{"formula": "CrTiNbN3", "sg": "P3m1", "xc": "PBE", "remark": "doubtful", "D(E) averaged from about 0.4 eV below to about 0.4 eV above EF [states/eV per atom]": 0.418}
{"formula": "SiMoTa2O8", "sg": "P-4m2, No. 115", "xc": "PBEsol", "remark": "doubtful", "D(E) averaged from about 0.4 eV below to about 0.4 eV above EF [states/eV per atom]": 0.461, "spin polarisation near the Fermi level [%]": -2.54}
{"formula": "Hf5ZrN6", "sg": "P-6m2, No. 187", "xc": "WC", "D(E) averaged from about 0.4 eV below to about 0.4 eV above EF [states/eV per atom]": 0.250}
{"formula": "MgAu2P", "sg": "Cmcm, No. 63", "xc": "PBEsol", "D(E) averaged from about 0.4 eV below to about 0.4 eV above EF [states/eV per atom]": 0.257, "VRH shear modulus G [GPa]": 23.31, "polycrystalline Young's modulus (Hill) [GPa]": 63.55, "frequency of the highest optical mode at Γ in the computed cell [1/cm]": 286.6, "isotropic Poisson ratio (VRH)": 0.363, "polycrystalline longitudinal elastic wave velocity vl [km s⁻¹]": 3.227}
{"formula": "Nb2TiMoO8", "sg": "Pmmm, No. 47", "xc": "PBEsol", "D(E) averaged from about 0.4 eV below to about 0.4 eV above EF [states/eV per atom]": 0.519, "spin polarisation near the Fermi level [%]": 9.98, "largest on-site spin moment [μ_B]": 0.441}
{"formula": "TiTa2NbO8", "sg": "Immm, No. 71", "xc": "optB88-vdW", "D(E) averaged from about 0.4 eV below to about 0.4 eV above EF [states/eV per atom]": 0.563}
{"formula": "Ba3ZrRuSnO9", "sg": "Amm2, No. 38", "xc": "TPSS", "D(E) averaged from about 0.4 eV below to about 0.4 eV above EF [states/eV per atom]": 0.180, "spin polarisation near the Fermi level [%]": -65.52, "largest on-site spin moment [μ_B]": 1.371}
{"formula": "TaVNbCN2", "sg": "Amm2", "case": "-3% biaxial strain in the (010) plane", "xc": "SCAN", "D(E) averaged from about 0.4 eV below to about 0.4 eV above EF [states/eV per atom]": 0.314}
{"formula": "epsilon-cobalt", "sg": "P4132, No. 213", "xc": "PBEsol", "D(E) averaged from about 0.4 eV below to about 0.4 eV above EF [states/eV per atom]": 1.067, "spin polarisation near the Fermi level [%]": -64.90, "largest on-site spin moment [μ_B]": 1.647, "experiment": "Co (phase not stated): ordered moment 1.71 μB (for Co, net of 3d and 4s parts, neutron diffraction)"}
{"formula": "CuNiRh4S8", "sg": "F-43m, No. 216", "xc": "PBE", "D(E) averaged from about 0.4 eV below to about 0.4 eV above EF [states/eV per atom]": 0.607}
{"formula": "WSiC2", "sg": "Pm, No. 6", "case": "+1.5% [010] uniaxial strain", "xc": "PW91", "D(E) averaged from about 0.4 eV below to about 0.4 eV above EF [states/eV per atom]": 0.353}
{"formula": "Hf2VRh", "sg": "I41/amd", "xc": "LAK", "D(E) averaged from about 0.4 eV below to about 0.4 eV above EF [states/eV per atom]": 0.896}
{"formula": "W3SnSSe7", "sg": "P3m1", "case": "-1.6% biaxial strain in the (0001) plane", "xc": "PBE", "D(E) averaged from about 0.4 eV below to about 0.4 eV above EF [states/eV per atom]": 0.169}
{"formula": "WMoSe2Te2", "sg": "P21/m", "xc": "PBE", "D(E) averaged from about 0.4 eV below to about 0.4 eV above EF [states/eV per atom]": 0.309}
{"formula": "Eu3Pt4In4", "sg": "I-43m", "xc": "PBE", "D(E) averaged from about 0.4 eV below to about 0.4 eV above EF [states/eV per atom]": 1.153, "spin polarisation near the Fermi level [%]": 65.22, "largest on-site spin moment [μ_B]": 6.774}
{"formula": "ordered Hf1.5Zr0.5N", "sg": "Cc, No. 9", "xc": "PBEsol", "D(E) averaged from about 0.4 eV below to about 0.4 eV above EF [states/eV per atom]": 0.441}
{"formula": "NbW3S7Se", "sg": "P3m1, No. 156", "case": "+1% [1-100] uniaxial strain", "xc": "PBE+D3(BJ)", "D(E) averaged from about 0.4 eV below to about 0.4 eV above EF [states/eV per atom]": 0.191, "total energy per atom referenced to zero strain [meV atom⁻¹]": 1.076, "uniaxial normal stress (compression negative) [GPa]": 2.068}
{"formula": "Ru2Ni2Cu3Al7", "sg": "P4mm, No. 99", "xc": "LDA", "D(E) averaged from about 0.4 eV below to about 0.4 eV above EF [states/eV per atom]": 0.302}
{"formula": "Zr3Mo2WN6", "sg": "P3m1, No. 156", "xc": "PBEsol", "D(E) averaged from about 0.4 eV below to about 0.4 eV above EF [states/eV per atom]": 0.386}
{"formula": "TiRu3O8", "sg": "Immm, No. 71", "xc": "PBE+D2", "D(E) averaged from about 0.4 eV below to about 0.4 eV above EF [states/eV per atom]": 0.660}
{"formula": "LiFe6P4", "sg": "P-6m2, No. 187", "xc": "r2SCAN", "D(E) averaged from about 0.4 eV below to about 0.4 eV above EF [states/eV per atom]": 0.644, "spin polarisation near the Fermi level [%]": -39.88, "largest on-site spin moment [μ_B]": 2.394}
{"formula": "TaNSe", "sg": "P21/c, No. 14", "xc": "PBE", "D(E) averaged from about 0.4 eV below to about 0.4 eV above EF [states/eV per atom]": 0.140}
{"formula": "LaIn6", "sg": "P4/nbm, No. 125", "xc": "rSCAN", "D(E) averaged from about 0.4 eV below to about 0.4 eV above EF [states/eV per atom]": 0.251}
{"formula": "V4GaS8", "sg": "F-43m, No. 216", "case": "+1.2% [001] uniaxial strain", "xc": "LDA", "remark": "doubtful: the average over energy may be far from the value at the Fermi level itself, and can even change the other way", "D(E) averaged from about 0.4 eV below to about 0.4 eV above EF [states/eV per atom]": 0.511, "spin polarisation near the Fermi level [%]": -12.59}